Computed values

## Pb4CdSTe4 (R-3m), +1.6% biaxial strain in the (0001) plane
HSE06 results
theoretical minimum direct band gap: 1.035 eV
energy relative to the unstrained structure: 3.394 meV atom⁻¹
direction-averaged in-plane stress σ_ip (positive for tension): 1.063 GPa

## reidite (ZrSiO4) (I41/a), +2.4% biaxial strain in the (001) plane
HSE06 results
theoretical minimum direct band gap: 5.875 eV
energy relative to the unstrained structure: 17.00 meV atom⁻¹
direction-averaged in-plane stress σ_ip (positive for tension): 11.21 GPa

## LiSiNO (Pmmn), on the lattice of LiTiNO
GW (G0W0 from HSE06) results
theoretical minimum direct band gap: 5.077 eV

## Ag₂ScF₅ (No. 71), P = 1.5 GPa
HSE12s results
theoretical minimum direct band gap: 3.969 eV

## CdHgS2 (Pmn21), on the lattice of CdHgSe2
HISS+SOC results
theoretical minimum direct band gap: 1.295 eV

## CdHg3ZnSe5 (Imm2), at 4 GPa
B3PW91 results
theoretical minimum direct band gap: 0.903 eV

## ZrGeO₄ (No. 88)
DD-RSH-CAM results
theoretical minimum direct band gap: 7.413 eV

## CsRbH2I4 (I422)
LDA results
theoretical minimum direct band gap: 3.796 eV

## ordered MgS₀.₂₅Te₀.₇₅ (No. 8), +2% equibiaxial strain in (001), other strain components zero
PBE0 results
theoretical minimum direct band gap: 3.239 eV

## K₂HgSe (No. 225)
vdW-DF results
theoretical minimum direct band gap: 1.852 eV

## Mg3BAsO3 (P63/mmc)
HSE06 results
theoretical minimum direct band gap: 1.503 eV

## CsZnI₃ (No. 36), P = 3 GPa
revM06 results
theoretical minimum direct band gap: 5.578 eV